Compound & Symmetry & Functional & Harmonic mean of the directional hole effective masses [mₑ] \\
\hline
monoclinic Li$_2$NbO$_3$ & C2/m, #12 & DFT (r2SCAN) & 1.951 \\